DFT results

## cubic potassium tantalum oxide
DD-RSH-CAM with spin-orbit coupling results
computed E_gap: 4.43 eV
measured: band gap 3.5 eV (n-type)

## hexagonal La2O3 (P-3m1)
HSE06 results
computed E_gap: 5.29 eV
measured: band gap 5.8 eV (hexagonal)

## SrCdSbF (P4/nmm)
HSE06 results
computed E_gap: 1.38 eV

## LaYScAlO6 (P21)
evGW0 results
computed E_gap: 7.99 eV